DFT results

r²SCAN run on low-density amorphous InGaZnO4 (5.53 g/cm³), O atom (bonded to 1 Ga and 2 Zn; 3.61 Å from the defect) at an O vacancy (charge +2; the missing O was bonded to 2 In and 1 Ga; nearest metals In at 2.1 Å, In at 2.5 Å, Ga at 2.6 Å, Ga at 3.2 Å and Zn at 3.6 Å) (remark: such values missed their lab check; a learned potential made the glass; includes a lasting rearrangement of the glass) finished: ¹⁷O C_Q = 5.58 MHz, quadrupolar asymmetry = 0.41